Computed values

According to r²SCAN+rVV10, the etch step *HfCl3 + *O + HF(g) + H2O(g) → *HfCl3-F + *O-H + H2O(g) (HF splitting its H-F bond over HfCl3 and O, with H2O as the proton's relay) on chlorinated monoclinic HfO2(-111), with 2.3 terminal Cl and 6.9 bridging Cl per nm² (1.31 nm² cell) (remark: includes the strain of a crowded layer; the saddle covers only a later part of the step) has a Bader charge of the reacting Hf atom at the transition state of 2.69 e and a Bader charge of the reacting F atom at the transition state of -0.74 e.